At the r2SCAN level, the Σ51 (117)[1-10] symmetric tilt grain boundary in fcc Ag shows a shortest Ag–Ag interatomic distance of 2.73 angstrom. At the r2SCAN level, Ag at the Σ27 (115)[1-10] symmetric tilt grain boundary in fcc Cu (substituting for Cu, 3.01 solute atoms per nm²) (remark: may depend on the cell's size) shows a shortest Ag–Ag interatomic distance of 2.53 angstrom, a nearest-neighbor Ag-Cu distance (shortest) of 2.65 angstrom, a silver solute charge by Bader partitioning of -0.06 e and an increase in normal expansion over the pure, solute-free grain boundary of 0.13 angstrom.